{"formula": "amorphous SiO2 with 4.1 OH/nm²", "case": "reaction O-[C3H9Si]* + MoF6 → O-MoF5* + [C3H9Si]F at a full inhibitor layer of (dimethylamino)trimethylsilane (bound by SiMe3(NMe2) + H* → SiC3H9* + C2H7N; 2.8 per nm²), less one molecule per cell,, 1.45 nm² cell, gas at 10 Pa", "xc": "transition-state theory on HSE06-D3(BJ)//r²SCAN+rVV10", "remark": "not checked against measurements; an unconfirmed saddle; one patch of a glass that a learned potential made; the separated products may be too high; the slab has a lower form; with estimated vibrations", "log10(r_net / s⁻¹) per site at 250 °C, competing reactions neglected": -14.6, "log10(r_net / s⁻¹) per site at 400 °C, competing reactions neglected": -11.4, "log10(r_net / s⁻¹) per site at 550 °C, competing reactions neglected": -9.3}
{"formula": "wurtzite Zn0.67Mg0.33O with Y on 8.33% of the cation sites and compensating vacancies on 4.17% of the cation sites", "case": "stress-free, one quasi-random Zn26Mg16Y4O48 cell, lowest unconstrained path found for polarization reversal in 48 formula units", "xc": "r²SCAN+rVV10", "volume per cation site (TS) [Å^3]": 23.10, "c/a ratio at the saddle point": 1.302, "computed band gap (at the transition state) [eV]": 1.92}